crystal	symmetry	case	method	remark	result	experiment
dimorphite (As$_4$S$_3$)	-	-	r2SCAN meta-GGA	-	modulus of rigidity 4 GPa; modulus of elasticity 9 GPa	-
CaO	P63/mmc	-	HSE06 hybrid DFT	-	ΔE$_f$ -2.93 eV/atom	CaO (NaCl type, Fm-3m): formation enthalpy -635.5 kJ/mol
antiferrodistortive SrTiO$_3$	-	-	r2SCAN meta-GGA	no self-trapped carrier was found	self-trapping energy E$_{ST}$ for electrons 0.00 eV	-
La$_7$Ti$_8$Sb$_8$O$_{45}$(TeO$_3$)	P1	-	HSE06 hybrid DFT	-	volumetric mass density 5.51 g/cm³	-
Zn$_3$Sn$_3$As$_2$P$_4$	I$\bar{4}$2d	-	r2SCAN+rVV10	-	modulus of rigidity 41 GPa; modulus of elasticity 103 GPa	-
RhTa$_7$Nb$_7$ReO$_{40}$	Cm	-	r2SCANh	-	calculated bandgap 2.17 eV	-
Ca$_3$O(CO$_4$)	I4/mcm	-	r2SCAN meta-GGA	-	cell volume per atom 11.0 Å3/atom	-
NdTaO4	P21/c	O vacancy	r2SCAN, against HSE06's band edges	4f levels left out	donor ionisation energy (E$_C$ − E$_D$) 0.92 eV; ionisation energy of the defect's deepest level with respect to the closer band edge 1.26 eV	-
YInN$_2$	Pna2$_1$	-	HSE06 hybrid DFT	-	cell volume per atom 16.6 Å3/atom	-
schuetteite (Hg$_3$O$_2$(SO$_4$))	P3$_1$	-	HSE06 hybrid DFT	-	calculated minimum direct band gap 2.20 eV	-
Mg$_5$N$_2$Te$_2$	Pbam	-	HSE06 with spin-orbit coupling	-	calculated bandgap 2.15 eV	-
LaB$_3$N$_4$	P$\bar{6}$2c	-	HSE06 hybrid DFT	-	calculated minimum direct band gap 2.68 eV; calculated band-gap energy (incl. SOC) 2.64 eV	-
KBa$_7$Ni$_9$Ru$_3$Zn$_4$GeAs$_{15}$	Pmm2	-	r2SCAN meta-GGA	-	ΔE$_f$ -0.72 eV/atom	-
In$_2$Te$_5$	Cc	-	HSE06+D3	-	ΔE$_f$ -0.26 eV/atom	In2Te5 (phase not stated): formation enthalpy -175.3 kJ/mol (298.15 K)
VW	Cmmm	(111) surface	r2SCAN meta-GGA	-	electron work function 4.38 eV	-
Cs$_4$Te$_3$Se	P2/m	hydrogen interstitial defect (H$_{\mathrm{i}}$)	the study of a defect (r2SCAN+rVV10, against HSE06's band edges)	-	defect formation energy at mid-gap under the most favorable growth conditions 0.48 eV; ΔE$_{form}$(H_i, q = +1) at the VBM 1.02 eV	-